Computed values

Within DFT-PBEsol, orthorhombic lanthanum titanium aluminum oxide La3TiAl2O9 [No. 65] (+1.6% biaxial strain parallel to (001), zero out-of-plane strain) is found to have a mean density of states in a window of roughly ±0.4 eV centred on E_F of 0.266 states/eV per atom, a spin polarisation in the vicinity of the Fermi level of 35.31 %, a largest single-site spin moment (m_max) of 0.634 Bohr magnetons, a total energy per atom referenced to zero strain of 7.529 meV atom⁻¹ and a mean in-plane stress σ_∥ (positive = tensile) of 6.896 GPa. Within DFT-PBE, CaOsO2S [P4/mmm] is found to have a mean density of states in a window of roughly ±0.2 eV centred on E_F of 0.420 states/eV per atom. Within RPBE, orthorhombic rubidium selenide Rb2Se3 [No. 36] (ε_[010] = -0.75%, uniaxial) is found to have a calculated E_g of 0.74 eV. cubic TaVCo4 intermetallic [No. 216] was studied in DFT-PBEsol (remark: doubtful), where its net spin moment equals 0.12 μB/atom.